DFT results

* free-standing ZrO$_2$ slab (parent phase: tetragonal P42/nmc, orientation: (001), cation layers: 6), both surfaces with 2 × (2 F in place of one O) per 26 Å² cell each, indexed to a 3.6 Å × 3.6 Å × 5.2 Å cell: PBEsol on r²SCAN+rVV10 geometries (remark: not checked against measurements; it may have no barrier to the lower form; only metastable) E$_{surf}$ (mean of both faces, relative to the crystal and free HF and H2O at 0 K) -0.80 J/m^2, E$_{form}$ referenced to monoclinic P21/c bulk and free molecular HF and H$_2$O at 0 K -135.9 meV per cation, reaction energy relative to the bare film per O replaced by 2 F, consuming HF and releasing H$_2$O (negative if favorable) -1.736 eV, magnitude of the vacuum potential step across the slab 0.03 eV
* freestanding (110)-oriented Hf$_{0.5}$Zr$_{0.5}$O$_2$ thin film 8 cation layers thick, cut from the ferroelectric orthorhombic Pca2_1 phase, polar axis c, Hf and Zr in alternate planes, with 1 × (3 O replaced by 2 N) on each face per 37 Å² cell: r²SCAN+rVV10 (remark: not checked against measurements) E$_{surf}$ (mean of both faces, relative to the crystal and free NH3 and H2O at 0 K) 3.97 J/m^2, E$_{form}$ referenced to monoclinic P21/c bulk and free molecular NH$_3$ and H$_2$O at 0 K 1180.3 meV per cation, total energy of the corresponding bulk phase relative to the bulk m-phase (P21/c) 39.3 meV per cation, energy of the substituted film plus released H$_2$O minus that of the bare film plus consumed NH$_3$, per 3 O replaced by 2 N 4.618 eV, magnitude of the vacuum potential step across the slab 0.35 eV, change in ionization potential relative to the bare film (from the bulk VBM, averaged over both surfaces) -0.32 eV
* a free-standing (110) film of 8 cation layers cut from polar orthorhombic (Pca21) HfO2, polar axis c, with 3 HCl taken up on each face per 36 Å² cell: LDA on r²SCAN+rVV10 geometries (remark: not checked against measurements) E$_{surf}$ (mean of both faces, relative to the crystal and free HCl at 0 K) -0.60 J/m^2, formation energy relative to monoclinic P21/c bulk and gas-phase HCl at 0 K -120.9 meV per cation, total energy of the corresponding bulk phase relative to the bulk m-phase (P21/c) 48.6 meV per cation, binding energy per adsorbed HCl relative to the pristine film (negative for favorable binding) -1.874 eV